Relaxed structures from a DFT study of these cases:
- C on O's site with added H near the interface of amorphous SiO2 on amorphous InGaZnO4
- C on O's site near the interface of amorphous SiO2 on amorphous InGaZnO4

They can include metastable forms and reference structures, such as a clean host or a free molecule. Learned potentials proposed many of the starting structures, and made any amorphous part.

A periodic cell (CGa20In20O149Si35Zn20, charge +4), relaxed in r2SCAN:
245
Lattice="11 0 0 0 11 0 0 0 26.3236" pbc="T T T"
Si 9.13 9.737 0.138
O 7.488 9.751 0.144
O 6.885 1.712 0.305
Zn 9.018 1.826 0.362
O 4.782 3.475 0.419
O 1.811 7.379 0.403
Zn 0.786 5.658 0.451
O 9.701 0.116 0.641
In 5.265 5.534 0.638
Ga 6.235 0.042 0.678
O 2.344 2.42 0.68
O 2.27 10.329 0.729
O 6.577 7.115 0.939
O 9.828 6.415 1.115
O 9.556 8.617 1.363
Ga 2.14 8.707 1.729
O 9.164 3.124 1.846
C 9.827 7.447 1.848
Zn 3.048 3.809 1.995
O 1.165 4.584 2.008
In 2.029 0.975 2.1
O 3.763 8.14 2.265
O 6.004 10.844 2.458
Ga 10.781 3.485 2.605
O 4.431 5.167 2.569
In 7.128 7.238 2.835
O 0.344 1.722 3.024
Zn 7.882 2.426 3.037
O 1.01 9.073 3.138
O 6.031 2.7 3.233
Zn 4.822 9.396 3.265
O 3.213 10.783 3.366
O 3.056 2.459 3.47
O 7.29 5.293 3.593
Zn 3.869 6.808 3.637
Ga 5.673 4.397 3.776
In 4.863 1.157 3.943
O 8.147 8.726 3.871
Zn 7.369 10.451 3.981
O 10.397 4.392 4.19
O 5.59 7.652 4.227
In 10.193 8.091 4.16
O 8.414 1.014 4.303
Ga 1.921 10.004 4.527
Zn 0.946 5.299 4.641
In 10.502 0.792 4.671
O 2.611 6.104 4.851
O 5.649 10.442 4.937
In 8.651 4.831 5.232
Ga 2.515 2.244 5.272
O 10.77 9.802 5.322
O 3.006 8.832 5.404
O 4.917 4.658 5.454
Zn 7.095 7.701 5.516
O 1.637 0.603 5.568
O 8.808 6.864 5.611
O 7.319 3.362 5.746
O 0.313 6.992 5.774
O 4.236 1.891 5.855
O 1.834 3.78 6.08
O 10.129 2.069 6.198
Zn 4.785 9.275 6.202
Ga 3.308 5.058 6.321
Ga 1.996 7.61 6.338
In 8.119 1.594 6.546
Ga 5.81 3.776 6.841
Zn 10.976 3.454 7.085
O 8.241 10.613 7.096
Ga 10.041 6.767 7.248
O 6.236 8.2 7.164
Zn 10.167 9.887 7.236
O 9.522 4.881 7.311
O 3.021 6.508 7.414
Ga 4.479 1.18 7.601
O 6.143 1.999 7.635
O 4.154 10.367 7.664
O 1.492 8.74 7.798
In 1.956 10.751 7.823
O 4.09 4.099 7.926
O 6.641 5.15 7.852
O 9.245 8.277 7.995
Ga 7.612 9.159 8.008
O 2.733 1.657 8.136
O 8.56 2.415 8.547
Zn 5.733 6.824 8.538
O 10.99 0.014 8.606
Ga 2.544 3.371 8.699
Ga 8.062 4.234 8.677
O 0.321 6.493 8.679
O 0.743 3.651 8.868
In 2.239 7.298 9.299
Ga 6.686 1.718 9.475
O 4.333 7.883 9.501
O 4.994 0.92 9.706
Zn 9.758 1.265 9.66
Ga 10.81 5.07 9.665
O 6.919 9.368 9.692
In 4.752 9.846 9.787
Zn 4.959 4.422 9.914
O 6.665 3.484 10.048
O 8.98 5.098 10.029
O 2.574 10.46 10.025
Zn 0.669 9.857 10.237
O 3.285 3.254 10.433
O 3.364 5.824 10.508
O 6.18 6.245 10.525
O 7.812 0.895 10.69
In 3.044 1.261 10.91
O 1.369 8.264 11.133
O 10.232 10.762 11.119
In 8.324 9.805 11.182
O 0.54 5.23 11.346
Ga 7.87 5.976 11.306
Ga 4.641 6.934 11.344
O 9.909 2.531 11.471
Zn 2.383 4.537 11.588
O 8.872 7.489 11.716
In 7.852 2.714 11.942
O 4.667 8.668 12.084
O 1.488 1.756 12.284
Ga 10.745 1.118 12.447
In 0.149 7.083 12.434
O 3.945 0.329 12.51
O 5.841 2.369 12.525
Zn 10.677 3.994 12.628
O 7.5 4.697 12.58
In 2.726 9.135 12.943
O 4.395 5.755 13.021
O 7.505 9.628 13.054
Si 4.947 1.27 13.389
O 2.19 4.441 13.537
O 2.14 7.094 13.483
O 10.199 5.587 13.646
O 9.821 0.07 13.698
In 5.713 4.166 13.727
Zn 8.436 7.943 13.654
Ga 5.705 9.232 13.669
O 10.335 8.437 13.824
O 1.261 10.265 13.792
Si 3.011 5.811 13.971
O 5.874 0.169 14.117
O 8.207 2.174 14.083
O 10.814 2.625 14.067
Zn 7.827 0.252 14.252
In 2.037 2.4 14.29
O 4.156 2.394 14.27
O 6.509 7.605 14.259
Si 10.791 9.902 14.34
O 4.049 9.171 14.644
Si 9.476 2.579 15.044
Si 9.742 5.531 15.208
O 6.296 5.107 15.379
O 8.523 6.618 15.371
O 3.44 5.743 15.515
Si 6.855 6.586 15.508
O 9.206 4.064 15.598
O 10.441 10.002 15.92
O 0.005 5.874 16.135
O 1.783 1.977 16.212
Si 3.985 9.589 16.237
O 9.723 1.556 16.264
O 7.905 10.789 16.42
O 5.41 10.278 16.515
O 2.736 10.538 16.551
Si 9.518 0.026 16.768
O 4.32 3.668 16.888
O 6.452 7.279 16.894
Si 3.559 5.084 17.014
O 6.185 1.707 17.191
O 3.992 8.283 17.163
Si 6.513 0.124 17.288
Si 2.364 0.955 17.294
O 2.042 4.911 17.551
Si 0.558 5.562 17.623
Si 4.914 2.509 17.85
Si 5.166 7.415 17.874
O 4.44 5.979 18.039
O 3.721 1.44 18.058
O 9.805 10.766 18.313
O 1.255 0.709 18.438
O 10.553 4.553 18.399
O 0.628 7.002 18.352
O 6.613 10.613 18.811
Si 10.849 0.643 19.214
O 5.458 3.143 19.236
O 5.785 8.092 19.215
O 10.064 2.056 19.306
O 2.68 8.147 19.637
Si 10.377 3.585 19.683
Si 1.267 7.365 19.779
Si 5.985 9.573 19.891
O 3.241 3.886 20.349
O 4.48 9.966 20.369
O 0.748 3.485 20.509
Si 4.834 3.826 20.552
O 1.551 5.987 20.567
O 0.275 8.328 20.62
O 9.223 4.17 20.678
O 0.11 10.969 20.653
O 5.307 5.366 20.768
Si 3.418 8.869 20.893
Si 1.895 4.476 20.981
O 6.905 9.614 21.213
Si 0.66 9.674 21.449
O 2.265 9.653 21.723
O 4.136 7.671 21.755
O 5.197 2.962 21.87
Si 5.071 6.376 22.005
Si 8.951 3.889 22.238
O 7.765 2.832 22.439
O 6.55 6.853 22.414
O 1.991 4.476 22.593
O 6.211 0.706 22.738
Si 6.864 10.225 22.729
Si 6.293 2.302 22.849
O 9.012 7.868 22.832
O 10.959 9.648 22.902
O 10.327 3.428 22.966
O 8.563 5.253 23.079
O 4.406 5.49 23.228
Si 7.924 6.749 23.2
O 8.422 10.412 23.209
Si 9.522 9.27 23.484
O 6.094 9.253 23.738
Si 2.966 4.962 23.75
O 5.96 2.757 24.383
Si 10.619 3.395 24.548
O 2.278 6.261 24.501
O 3.043 3.688 24.772
O 7.658 6.828 24.819
O 0.805 2.362 24.884
O 2.872 9.017 24.913
O 2.991 0.859 25.01
O 9.694 9.093 25.106
O 9.194 3.046 25.251
O 10.83 4.907 25.259
Si 2.353 2.336 25.375
Si 2.846 7.465 25.417
In 6.167 8.301 25.503
In 8.741 5.215 25.652
Si 3.25 10.407 25.703
O 4.392 7.057 25.766
Si 6.131 3.023 25.958
O 4.813 10.24 26.151
O 6.991 4.399 26.278

A periodic cell (CGa20In20O149Si35Zn20, charge +3, net moment 1 μB), relaxed in r2SCAN:
245
Lattice="11 0 0 0 11 0 0 0 26.3236" pbc="T T T"
Si 9.127 9.741 0.133
O 7.486 9.755 0.137
O 6.886 1.71 0.286
Zn 9.012 1.837 0.377
O 4.779 3.468 0.402
Zn 0.79 5.668 0.441
O 1.813 7.384 0.381
O 9.703 0.124 0.618
In 5.252 5.529 0.642
Ga 6.23 0.046 0.679
O 2.348 2.418 0.683
O 2.272 10.328 0.721
O 6.579 7.104 0.928
O 9.824 6.419 1.095
O 9.554 8.619 1.349
Ga 2.146 8.704 1.724
O 9.143 3.157 1.834
C 9.819 7.449 1.839
Zn 3.023 3.815 2.015
O 1.155 4.588 1.984
In 2.014 0.973 2.107
O 3.772 8.133 2.246
O 5.993 10.841 2.453
Ga 10.769 3.499 2.598
O 4.417 5.165 2.566
In 7.117 7.239 2.834
O 0.318 1.732 2.998
Zn 7.877 2.445 3.05
O 1.008 9.041 3.127
O 6.016 2.701 3.218
Zn 4.808 9.398 3.271
O 3.196 10.775 3.369
O 3.039 2.459 3.476
O 7.284 5.29 3.583
Zn 3.86 6.812 3.637
Ga 5.665 4.397 3.775
In 4.851 1.16 3.944
O 8.145 8.729 3.863
Zn 7.363 10.454 3.982
O 10.391 4.41 4.177
O 5.581 7.656 4.226
In 10.188 8.082 4.161
O 8.408 1.019 4.29
Ga 1.888 9.998 4.53
In 10.498 0.798 4.662
Zn 0.938 5.299 4.674
O 2.61 6.105 4.853
O 5.642 10.447 4.933
In 8.647 4.83 5.232
Ga 2.508 2.253 5.283
O 10.798 9.798 5.31
O 2.997 8.835 5.4
O 4.916 4.666 5.455
Zn 7.093 7.703 5.513
O 1.635 0.612 5.579
O 8.806 6.866 5.61
O 7.31 3.358 5.733
O 0.312 6.987 5.787
O 4.234 1.906 5.86
O 1.83 3.791 6.094
O 10.12 2.087 6.181
Zn 4.779 9.274 6.196
Ga 3.31 5.066 6.326
Ga 1.995 7.615 6.344
In 8.115 1.589 6.537
Ga 5.809 3.773 6.838
Zn 10.972 3.448 7.099
O 8.246 10.601 7.067
O 6.23 8.199 7.159
Zn 10.17 9.882 7.228
O 9.517 4.881 7.317
Ga 10.04 6.765 7.257
O 3.03 6.518 7.418
Ga 4.478 1.185 7.604
O 6.146 1.996 7.633
O 4.152 10.371 7.657
O 1.491 8.742 7.808
In 1.95 10.759 7.803
O 4.093 4.104 7.933
O 6.642 5.144 7.853
O 9.248 8.276 8.003
Ga 7.612 9.158 7.998
O 2.736 1.661 8.152
O 8.56 2.409 8.544
Zn 5.726 6.817 8.525
O 10.986 0.016 8.603
Ga 2.544 3.377 8.707
Ga 8.068 4.232 8.674
O 0.321 6.49 8.691
O 0.738 3.64 8.883
In 2.239 7.299 9.305
Ga 6.693 1.714 9.47
O 4.339 7.877 9.505
O 4.997 0.925 9.707
Zn 9.765 1.265 9.654
Ga 10.811 5.064 9.674
O 6.915 9.37 9.682
In 4.753 9.847 9.765
Zn 4.965 4.419 9.911
O 8.981 5.086 10.038
O 2.579 10.455 10.023
O 6.673 3.478 10.056
Zn 0.673 9.854 10.218
O 3.291 3.256 10.443
O 3.358 5.828 10.521
O 6.183 6.236 10.53
O 7.817 0.894 10.693
In 3.05 1.256 10.903
O 10.244 10.759 11.124
O 1.371 8.272 11.151
In 8.332 9.799 11.16
Ga 7.872 5.969 11.307
Ga 4.645 6.937 11.335
O 0.54 5.226 11.357
O 9.912 2.529 11.482
Zn 2.383 4.535 11.593
O 8.882 7.476 11.723
In 7.852 2.716 11.935
O 4.67 8.664 12.091
O 1.493 1.746 12.292
Ga 10.75 1.107 12.438
In 0.143 7.083 12.433
O 3.946 0.332 12.517
O 5.844 2.368 12.54
Zn 10.677 3.988 12.632
O 7.504 4.696 12.591
In 2.72 9.129 12.926
O 4.397 5.757 13.034
O 7.506 9.629 13.04
Si 4.947 1.268 13.397
O 2.196 4.434 13.548
O 2.134 7.089 13.495
Zn 8.437 7.949 13.647
O 9.833 0.071 13.71
In 5.715 4.171 13.722
O 10.199 5.58 13.653
Ga 5.705 9.233 13.659
O 10.335 8.434 13.838
O 1.273 10.255 13.82
Si 3.01 5.809 13.975
O 5.878 0.166 14.125
O 8.213 2.171 14.089
O 10.821 2.628 14.082
Zn 7.834 0.251 14.22
In 2.04 2.388 14.288
O 4.159 2.384 14.29
O 6.519 7.614 14.269
Si 10.798 9.897 14.35
O 4.048 9.171 14.642
Si 9.48 2.575 15.048
Si 9.741 5.524 15.211
O 6.292 5.111 15.383
O 8.527 6.613 15.385
O 3.434 5.746 15.524
Si 6.861 6.587 15.509
O 9.205 4.059 15.611
O 10.443 9.998 15.931
O 0.007 5.867 16.137
O 1.79 1.975 16.218
Si 3.985 9.584 16.231
O 9.723 1.554 16.274
O 7.906 10.782 16.428
O 5.407 10.274 16.524
O 2.739 10.532 16.561
Si 9.516 0.022 16.77
O 4.319 3.667 16.892
O 6.457 7.277 16.899
Si 3.56 5.083 17.016
O 6.186 1.704 17.191
O 3.991 8.277 17.159
Si 6.514 0.121 17.285
Si 2.368 0.951 17.296
O 2.045 4.91 17.563
Si 0.56 5.557 17.622
Si 4.916 2.507 17.848
Si 5.166 7.413 17.871
O 4.442 5.976 18.044
O 3.724 1.438 18.064
O 9.807 10.761 18.317
O 1.262 0.704 18.445
O 10.556 4.548 18.399
O 0.625 6.998 18.353
O 6.61 10.616 18.814
Si 10.854 0.636 19.213
O 5.466 3.144 19.232
O 5.782 8.092 19.213
O 10.07 2.05 19.306
O 2.679 8.14 19.637
Si 10.384 3.577 19.68
Si 1.264 7.361 19.778
Si 5.984 9.572 19.888
O 3.252 3.903 20.341
O 4.478 9.962 20.369
O 0.76 3.477 20.5
Si 4.844 3.829 20.547
O 1.543 5.986 20.572
O 0.275 8.328 20.616
O 9.23 4.161 20.673
O 0.114 10.967 20.656
O 5.328 5.365 20.768
Si 3.42 8.861 20.892
Si 1.899 4.475 20.977
O 6.904 9.606 21.209
Si 0.662 9.671 21.45
O 2.267 9.645 21.721
O 4.14 7.663 21.75
O 5.198 2.955 21.86
Si 5.08 6.372 22.007
Si 8.953 3.886 22.235
O 7.766 2.827 22.429
O 6.551 6.856 22.429
O 1.995 4.466 22.588
O 6.214 0.702 22.72
Si 6.869 10.221 22.725
Si 6.294 2.297 22.841
O 9.013 7.868 22.823
O 10.963 9.642 22.902
O 10.326 3.422 22.965
O 8.564 5.253 23.053
O 4.407 5.477 23.217
Si 7.933 6.743 23.204
O 8.431 10.415 23.19
Si 9.522 9.268 23.48
Si 2.964 4.964 23.747
O 6.108 9.251 23.739
O 5.956 2.75 24.369
O 2.28 6.278 24.469
Si 10.615 3.404 24.551
O 3.034 3.699 24.776
O 7.678 6.825 24.821
O 0.803 2.373 24.886
O 2.877 9.026 24.897
O 2.986 0.866 25.003
O 9.688 9.094 25.099
O 10.829 4.92 25.246
O 9.193 3.057 25.256
Si 2.351 2.341 25.383
Si 2.849 7.473 25.401
In 6.172 8.296 25.506
In 8.747 5.223 25.703
O 4.392 7.054 25.746
Si 3.249 10.412 25.698
Si 6.128 3.021 25.947
O 4.815 10.246 26.134
O 6.98 4.402 26.258

A periodic cell (CGa20In20O149Si35Zn20, charge +4), relaxed in r2SCAN:
245
Lattice="11 0 0 0 11 0 0 0 26.3236" pbc="T T T"
Si 9.166 9.634 0.138
O 7.521 9.655 0.174
O 6.97 1.629 0.277
Zn 9.086 1.736 0.413
O 4.828 3.339 0.386
O 1.807 7.448 0.405
In 5.234 5.427 0.602
Zn 0.438 5.946 0.566
Ga 6.303 10.984 0.706
O 9.733 10.996 0.695
O 2.285 2.6 0.768
O 2.284 10.398 0.771
O 6.557 7.011 0.929
O 9.567 8.401 1.259
C 10.013 7.194 1.46
Ga 2.097 8.759 1.75
O 9.131 3.092 1.856
In 2.052 1.061 2.119
Zn 2.836 3.963 2.17
O 0.99 4.749 2.152
O 3.71 8.189 2.298
O 4.379 5.151 2.539
O 6.032 10.848 2.482
O 9.801 6.759 2.647
Ga 10.702 3.486 2.675
In 7.269 7.192 2.779
O 0.318 1.728 3.017
Zn 7.842 2.437 3.068
O 5.991 2.695 3.239
O 0.947 9.072 3.183
Zn 4.865 9.38 3.252
O 3.208 10.82 3.363
O 3.01 2.518 3.534
O 7.271 5.254 3.589
Zn 3.869 6.821 3.622
Ga 5.63 4.399 3.76
O 8.159 8.769 3.816
In 4.853 1.149 3.966
Zn 7.372 10.476 4.02
O 5.635 7.615 4.115
O 8.414 1.046 4.342
In 10.114 8.23 4.349
O 10.387 4.243 4.363
Zn 0.867 5.406 4.415
Ga 1.939 10.023 4.519
In 10.512 0.855 4.71
O 2.566 6.078 4.79
O 5.628 10.408 4.937
Ga 2.528 2.245 5.339
In 8.603 4.867 5.252
O 4.883 4.67 5.44
O 2.994 8.818 5.392
O 10.75 9.889 5.422
Zn 7.001 7.674 5.486
O 1.657 0.599 5.58
O 8.745 6.908 5.639
O 7.297 3.367 5.761
O 0.271 7.011 5.759
O 4.259 1.883 5.881
O 1.855 3.743 6.196
Zn 4.75 9.288 6.23
Ga 3.259 5.067 6.285
Ga 1.955 7.621 6.332
O 10.152 1.97 6.35
In 8.105 1.612 6.58
Ga 5.769 3.775 6.837
Zn 10.947 3.518 7.018
O 8.185 10.622 7.121
O 6.2 8.191 7.157
O 9.487 4.905 7.311
Ga 10.013 6.781 7.276
Zn 10.11 9.961 7.314
O 2.987 6.511 7.381
Ga 4.481 1.172 7.645
O 6.133 2.009 7.653
O 4.135 10.362 7.689
O 6.617 5.16 7.835
O 1.476 8.74 7.798
In 1.937 10.748 7.834
O 4.077 4.109 7.921
O 9.224 8.297 8.015
Ga 7.572 9.148 8.008
O 2.726 1.643 8.146
Zn 5.711 6.815 8.542
O 8.527 2.433 8.584
Ga 2.49 3.376 8.627
O 10.994 0.034 8.664
Ga 8.018 4.249 8.691
O 0.305 6.491 8.678
O 0.69 3.639 8.854
In 2.225 7.299 9.291
Ga 6.678 1.734 9.491
O 4.312 7.883 9.49
O 4.985 0.924 9.71
Zn 9.773 1.317 9.676
Ga 10.788 5.06 9.659
O 6.896 9.37 9.699
In 4.735 9.843 9.824
Zn 4.901 4.405 9.886
O 8.959 5.111 10.026
O 2.565 10.456 10.044
O 6.625 3.507 10.055
Zn 0.658 9.869 10.269
O 3.226 3.258 10.386
O 3.356 5.822 10.499
O 6.184 6.276 10.522
O 7.793 0.91 10.715
In 3.022 1.276 10.896
O 1.359 8.263 11.133
O 10.215 10.768 11.144
In 8.31 9.822 11.174
O 0.52 5.237 11.338
Ga 7.861 5.992 11.308
Ga 4.635 6.932 11.334
O 9.902 2.54 11.477
Zn 2.357 4.533 11.563
O 8.876 7.496 11.719
In 7.844 2.73 11.95
O 4.659 8.677 12.066
O 1.475 1.758 12.288
In 0.13 7.089 12.427
O 3.942 0.342 12.489
Ga 10.732 1.123 12.459
O 5.831 2.384 12.527
Zn 10.68 4 12.633
O 7.495 4.712 12.583
In 2.714 9.135 12.927
O 4.387 5.764 13.009
O 7.496 9.636 13.048
Si 4.936 1.279 13.38
O 2.18 4.44 13.517
O 2.129 7.096 13.476
O 9.815 0.077 13.719
In 5.702 4.179 13.719
O 10.2 5.59 13.652
Zn 8.432 7.957 13.651
Ga 5.699 9.239 13.656
O 10.331 8.441 13.832
O 1.257 10.268 13.785
Si 2.999 5.811 13.952
O 5.862 0.177 14.111
O 8.199 2.182 14.087
O 10.805 2.631 14.072
Zn 7.817 0.259 14.245
O 6.505 7.61 14.248
In 2.028 2.401 14.288
O 4.141 2.395 14.266
Si 10.791 9.906 14.344
O 4.044 9.175 14.626
Si 9.467 2.586 15.049
Si 9.737 5.536 15.211
O 6.29 5.114 15.372
O 8.52 6.625 15.37
O 3.434 5.73 15.495
Si 6.852 6.592 15.496
O 9.198 4.071 15.604
O 10.459 10.009 15.928
O 10.999 5.875 16.144
O 1.773 1.972 16.211
Si 3.982 9.584 16.22
O 9.713 1.563 16.27
O 7.91 10.779 16.403
O 5.413 10.258 16.512
O 2.74 10.538 16.537
Si 9.519 0.028 16.761
O 4.331 3.657 16.866
O 6.447 7.284 16.883
Si 3.563 5.069 16.99
O 3.978 8.27 17.136
O 6.188 1.69 17.178
Si 6.52 0.109 17.274
Si 2.364 0.95 17.285
O 2.048 4.881 17.531
Si 0.572 5.544 17.619
Si 4.919 2.5 17.832
Si 5.153 7.41 17.854
O 3.721 1.438 18.047
O 4.434 5.97 18.018
O 9.796 10.768 18.309
O 1.261 0.69 18.436
O 10.571 4.534 18.401
O 0.659 6.974 18.364
O 6.639 10.598 18.798
Si 10.856 0.621 19.21
O 5.468 3.142 19.213
O 5.768 8.087 19.197
O 10.092 2.044 19.327
O 2.705 8.166 19.616
Si 10.404 3.573 19.687
Si 1.321 7.338 19.778
Si 5.996 9.563 19.872
O 4.499 9.992 20.345
O 3.257 3.775 20.404
O 0.759 3.495 20.539
Si 4.856 3.801 20.545
O 1.67 5.965 20.55
O 0.32 8.275 20.639
O 0.106 10.924 20.64
O 9.246 4.159 20.684
O 5.25 5.366 20.734
Si 3.439 8.894 20.87
Si 1.937 4.449 21.007
O 6.909 9.564 21.199
Si 0.681 9.645 21.44
O 4.163 7.705 21.733
O 2.286 9.67 21.705
O 5.315 2.965 21.85
Si 5.071 6.391 21.965
Si 9 3.84 22.236
O 6.58 6.831 22.317
O 7.869 2.729 22.447
O 2.022 4.486 22.622
O 6.229 0.653 22.711
Si 6.882 10.17 22.717
Si 6.368 2.244 22.825
O 9.044 7.814 22.806
O 10.984 9.611 22.894
O 10.384 3.473 22.996
O 8.52 5.194 23.079
O 4.425 5.54 23.221
Si 7.914 6.736 23.156
O 8.447 10.364 23.171
Si 9.544 9.226 23.459
O 6.144 9.194 23.748
Si 2.972 5.061 23.764
O 6.046 2.701 24.356
O 2.265 6.391 24.426
Si 10.697 3.367 24.577
O 7.634 6.781 24.774
O 0.938 2.403 24.871
O 3.086 3.847 24.858
O 2.907 9.091 24.957
O 9.707 9.042 25.075
O 3.12 0.98 25.172
O 9.286 2.892 25.234
O 10.782 4.889 25.323
In 8.66 5.03 25.392
Si 2.84 7.521 25.428
Si 2.452 2.467 25.47
In 6.157 8.245 25.526
O 4.366 7.033 25.787
Si 3.3 10.465 25.77
Si 6.18 2.921 25.942
O 4.858 10.217 26.194
O 7.012 4.314 26.274

A periodic cell (CGa20In20O149Si35Zn20, charge +4), relaxed in r2SCAN:
245
Lattice="11 0 0 0 11 0 0 0 26.3236" pbc="T T T"
O 7.485 9.918 0.022
O 6.803 4.582 0.068
O 9.667 0.427 0.264
Zn 8.854 2.071 0.29
O 6.733 1.892 0.375
O 4.596 3.639 0.456
O 1.696 7.491 0.467
Ga 6.226 0.165 0.663
O 2.145 2.599 0.72
In 5.101 5.739 0.716
Zn 0.3 5.979 0.696
O 2.225 10.447 0.835
O 6.372 7.403 1.121
O 9.952 9.084 1.228
O 9.365 6.249 1.265
O 9.102 3.211 1.841
Ga 2.145 8.795 1.759
Zn 2.962 3.931 1.947
O 1.021 4.766 2.148
In 2.069 1.133 2.161
O 3.725 8.156 2.33
Zn 5.52 8.811 2.398
C 9.501 8.817 2.378
O 6.146 10.666 2.433
Ga 10.719 3.439 2.6
O 4.343 5.214 2.636
In 7.751 6.637 2.563
O 8.264 9.038 2.641
O 0.203 1.631 2.875
Zn 7.776 2.661 3.077
O 5.855 2.541 3.228
O 3.412 0 3.302
O 1.221 9.165 3.341
O 7.296 4.802 3.478
O 2.689 2.732 3.551
Ga 5.523 4.257 3.73
Zn 4.019 6.916 3.771
O 5.961 7.455 3.849
Zn 7.677 10.429 3.921
In 5.178 0.809 4.051
Zn 1.155 5.186 4.142
O 8.393 1.175 4.287
O 10.525 4.202 4.332
In 10.446 8.238 4.281
Ga 2.426 10.022 4.463
In 10.533 0.852 4.638
O 8.668 6.945 4.612
O 2.626 6.082 4.863
In 8.729 4.886 5.175
O 6.221 10.363 5.185
Ga 2.568 2.125 5.279
O 9.951 9.969 5.296
Zn 7.023 7.603 5.397
O 3.308 8.704 5.37
O 1.647 0.41 5.509
O 4.926 4.596 5.453
O 4.253 1.614 5.791
O 7.43 3.428 5.841
O 0.34 7.135 5.804
Zn 4.994 9.307 6.222
O 1.966 3.593 6.313
Ga 3.313 4.965 6.32
Ga 2.135 7.547 6.282
O 10.213 1.902 6.351
In 8.13 1.574 6.514
Zn 10.928 3.546 6.914
Ga 5.878 3.8 6.858
O 9.64 5.106 7.105
O 6.358 8.084 7.107
Zn 10.048 10.08 7.239
O 2.997 6.385 7.429
Ga 10.322 6.837 7.391
Ga 4.531 1.114 7.622
O 6.157 2.004 7.588
O 9.239 8.27 7.701
O 1.611 8.649 7.738
O 4.233 10.288 7.675
O 8.177 10.822 7.656
In 2.006 10.65 7.827
O 4.149 4.007 7.917
O 6.686 5.181 7.868
Ga 7.622 9.126 8.024
O 2.77 1.544 8.127
Ga 2.46 3.296 8.49
O 8.567 2.467 8.566
Zn 5.838 6.817 8.629
O 0.057 10.938 8.625
O 0.663 3.621 8.775
Ga 7.949 4.203 8.816
O 0.374 6.516 8.87
In 2.336 7.265 9.319
Ga 6.749 1.658 9.408
O 4.387 7.841 9.492
Zn 9.758 1.224 9.596
O 5.047 0.875 9.668
Ga 10.833 4.982 9.7
O 6.943 9.179 9.735
Zn 4.847 4.31 9.868
In 4.795 9.803 9.854
O 6.601 3.438 10.043
O 8.998 5.122 9.999
O 2.614 10.4 10.019
O 3.152 3.213 10.302
Zn 0.7 9.83 10.276
O 3.445 5.766 10.541
O 6.266 6.261 10.576
O 7.806 0.856 10.695
In 3.026 1.244 10.85
O 10.239 10.753 11.094
O 1.421 8.245 11.151
In 8.342 9.78 11.186
O 0.556 5.178 11.37
Ga 7.932 5.976 11.351
Ga 4.712 6.871 11.399
O 9.897 2.523 11.456
Zn 2.389 4.471 11.569
O 8.947 7.478 11.733
In 7.84 2.658 11.943
O 4.694 8.643 12.076
O 1.493 1.724 12.268
O 3.971 0.324 12.436
Ga 10.744 1.113 12.421
In 0.182 7.061 12.437
O 5.824 2.392 12.531
Zn 10.642 3.979 12.636
O 7.557 4.655 12.58
In 2.74 9.111 12.943
O 4.452 5.746 13.059
O 7.541 9.596 13.062
Si 4.941 1.254 13.361
O 2.247 4.408 13.522
O 2.172 7.063 13.468
O 10.191 5.585 13.638
O 9.842 0.057 13.678
Zn 8.48 7.936 13.681
Ga 5.726 9.217 13.665
In 5.77 4.155 13.754
O 10.38 8.425 13.833
O 1.29 10.257 13.809
Si 3.042 5.785 13.973
O 5.895 0.15 14.05
O 8.204 2.154 14.082
O 10.813 2.617 14.054
Zn 7.842 0.227 14.258
O 4.147 2.325 14.289
In 2.039 2.37 14.281
O 6.526 7.598 14.271
Si 10.813 9.899 14.342
O 4.064 9.182 14.634
Si 9.477 2.573 15.034
Si 9.747 5.523 15.203
O 6.315 5.11 15.407
O 8.539 6.62 15.386
O 3.434 5.75 15.526
Si 6.869 6.594 15.532
O 9.196 4.059 15.579
O 10.419 10.001 15.913
O 0.027 5.85 16.104
O 1.77 2.001 16.212
Si 3.991 9.627 16.224
O 9.734 1.556 16.25
O 7.888 10.823 16.415
O 5.397 10.36 16.477
O 2.729 10.56 16.531
Si 9.506 0.033 16.762
O 4.304 3.696 16.91
O 6.469 7.294 16.915
Si 3.549 5.114 17.035
O 6.182 1.761 17.235
O 4.026 8.33 17.159
Si 6.497 0.174 17.289
Si 2.354 0.972 17.287
O 2.034 4.958 17.583
Si 0.543 5.595 17.618
Si 4.89 2.543 17.885
Si 5.176 7.448 17.89
O 4.436 6.018 18.045
O 3.707 1.456 18.058
O 0.575 7.064 18.289
O 9.785 10.787 18.307
O 1.24 0.713 18.422
O 10.524 4.61 18.399
O 6.583 10.636 18.801
Si 10.826 0.692 19.186
O 10.055 2.109 19.232
O 5.775 8.131 19.236
O 5.386 3.188 19.283
O 2.604 8.213 19.584
Si 10.328 3.627 19.673
Si 1.19 7.434 19.726
Si 5.929 9.628 19.895
O 4.406 10.013 20.314
O 3.173 3.97 20.39
O 0.684 3.542 20.528
O 1.456 6.053 20.511
O 0.197 8.41 20.55
O 0.056 0.057 20.642
Si 4.766 3.897 20.592
O 9.138 4.163 20.643
O 5.253 5.435 20.8
Si 3.335 8.928 20.848
Si 1.811 4.562 20.991
O 6.803 9.739 21.24
Si 0.587 9.738 21.406
O 4.019 7.729 21.72
O 2.189 9.717 21.68
O 5.126 3.05 21.919
Si 4.969 6.457 22.019
Si 8.862 3.976 22.221
O 7.705 2.89 22.474
O 6.411 7.007 22.451
O 1.883 4.627 22.6
O 6.126 0.821 22.833
O 8.893 7.939 22.797
O 10.868 9.698 22.844
Si 6.764 10.337 22.761
Si 6.224 2.419 22.913
O 10.253 3.619 22.978
O 8.402 5.353 22.952
O 4.304 5.583 23.248
Si 7.808 6.821 23.185
O 8.333 10.482 23.22
Si 9.436 9.326 23.431
Si 2.846 5.103 23.772
O 5.955 9.382 23.757
O 5.881 2.924 24.436
O 2.192 6.435 24.482
Si 10.511 3.641 24.571
O 2.906 3.82 24.787
O 7.55 6.895 24.814
O 0.644 2.536 24.913
O 9.647 9.133 25.044
O 2.755 9.166 24.996
O 2.853 1.006 25.11
O 9.038 3.325 25.218
O 10.771 5.109 25.307
Si 2.184 2.493 25.409
Si 2.715 7.595 25.458
In 6.142 8.386 25.474
In 8.639 5.374 25.834
O 4.281 7.222 25.808
Si 3.165 10.55 25.775
Si 5.965 3.203 26.018
O 4.736 10.393 26.218
Si 9.13 9.993 26.288
